DFT results

## orthorhombic V<sub>14</sub>CrIr (Cmmm, #65)
r2SCAN results
g(E<sub>F</sub>): 1.17 per eV per atom

## Y2Ni2Zn (C2/c)
r2SCAN results
g(E<sub>F</sub>): 0.61 per eV per atom

## orthorhombic YGe<sub>3</sub> (Cmcm, #63)
r2SCAN results
g(E<sub>F</sub>): 0.30 per eV per atom

## Y4GaC2S (P-6m2)
r2SCAN results
g(E<sub>F</sub>): 0.54 per eV per atom

## hexagonal Mg<sub>6</sub>NiAg<sub>2</sub> (P-62m, #189)
r2SCAN results
g(E<sub>F</sub>): 0.39 per eV per atom

## A15 V<sub>3</sub>Ge (Pm-3n, #223)
r2SCAN results
g(E<sub>F</sub>): 1.31 per eV per atom

## orthorhombic La<sub>3</sub>CTe (Pnma, #62)
r²SCAN+rVV10 results
g(E<sub>F</sub>): 0.39 per eV per atom

## Th2ScB6C3 (P6/mmm)
r2SCAN results
g(E<sub>F</sub>): 0.23 per eV per atom

## monoclinic CaAgSn<sub>2</sub>Se<sub>4</sub> (P2/m, #10)
r²SCAN+rVV10 results
g(E<sub>F</sub>): 0.22 per eV per atom

## LaHfCuAs3 (P21/m)
r2SCAN results
g(E<sub>F</sub>): 0.38 per eV per atom

## monoclinic Sr<sub>4</sub>CaYCu<sub>4</sub>Co<sub>2</sub>O<sub>14</sub> (C2/m, #12)
r²SCAN+U results
g(E<sub>F</sub>): 0.23 per eV per atom

## Ca4AuIn (P21/m)
r2SCAN results
g(E<sub>F</sub>): 0.67 per eV per atom